Calculated properties

formula; space group; functional; result
Cu2ZnSiSeS3; Cm; DFT (r2SCAN); "Se 4p-band center vs. VBM (occupied states) -3.78 eV; S 3p electron count per atom (filled states) 4.9; S 3p-band center vs. VBM (occupied states) -4.46 eV"
KIn4S5Cl; P21/m; DFT (r2SCAN); "S 3p-band center vs. VBM (occupied states) -2.19 eV; Cl 3p electron count per atom (filled states) 5.6; Cl 3p-band center vs. VBM (occupied states) -2.83 eV"
ordered EuI0.5Br1.5; P63mc; r2SCAN+rVV10; Br 4p-band center vs. VBM (occupied states) -4.66 eV
AuI7Pb2; P-1; r2SCAN+rVV10; I 5p-band center vs. VBM (occupied states) -1.56 eV
Na3Sc3Te8Ti; R-3m; r2SCAN+rVV10; Te 5p-band center vs. VBM (occupied states) -2.50 eV
Cl2Cs5PS4; Amm2; r2SCAN+rVV10; Cl 3p-band center vs. VBM (occupied states) -2.26 eV
AgBaCeS2Se; Cmcm; r2SCAN+rVV10; "Ce 4f-band center vs. VBM (occupied states) -0.28 eV; Se 4p electron count per atom (filled states) 4.9; Se 4p-band center vs. VBM (occupied states) -3.41 eV; S 3p electron count per atom (filled states) 4.9; S 3p-band center vs. VBM (occupied states) -3.07 eV"
Ga2S3TeZn; P1; DFT (r2SCAN); "Te 5s-band center vs. VBM (occupied states) -10.46 eV; Te 5p electron count per atom (filled states) 4.4; Te 5p-band center vs. VBM (occupied states) -1.93 eV; S 3p electron count per atom (filled states) 4.7; S 3p-band center vs. VBM (occupied states) -2.88 eV"
CeCsI6Na2; R3; r2SCAN+U; I 5p-band center vs. VBM (occupied states) -1.36 eV
AgGa2ITe3; Cm; r2SCAN+rVV10; "Te 5s-band center vs. VBM (occupied states) -11.44 eV; Te 5p electron count per atom (filled states) 4.3; Te 5p-band center vs. VBM (occupied states) -2.89 eV; I 5p electron count per atom (filled states) 5.2; I 5p-band center vs. VBM (occupied states) -2.99 eV"
Al2S2Se2Zn; Pm; DFT (r2SCAN); S 3p-band center vs. VBM (occupied states) -2.59 eV
CmCd3P3; P63/mmc; DFT (r2SCAN); P 3p-band center vs. VBM (occupied states) -2.73 eV
cubic perovskite Br3CsGe; -; r2SCAN+rVV10; Br 4p-band center vs. VBM (occupied states) -3.49 eV
Tl4AtBr3; Cmmm; r2SCAN+rVV10; Br 4p-band center vs. VBM (occupied states) -2.23 eV
Cl6CsNaPb; P312; r2SCAN+rVV10; Cl 3p-band center vs. VBM (occupied states) -0.79 eV
AgBr5CsY; C2/c; r2SCAN+rVV10; Br 4p-band center vs. VBM (occupied states) -1.93 eV